Calculated properties

a shorted capacitor of polar (Pca21) ZrO2 (001) between Ti-ended TiN(111) electrodes, 8 cation planes thick, rock-salt TiN strained to fit the film, abrupt single-domain model, polarization counted from cubic fluorite, with 1/2 O added and 1/2 H added for each outermost cation at its top interface by PBEsol on r2SCAN+rVV10 geometries (remark: not checked against measurements; a band edge is near the Fermi level in r2SCAN+rVV10, so carriers may spill into the film; electrons in the film probably pin an interface's barrier; such voltages were far off in lab checks, mostly with the wrong sign) → V_built-in (top-electrode minus bottom-electrode electron barrier, zero electric displacement) 0.19 V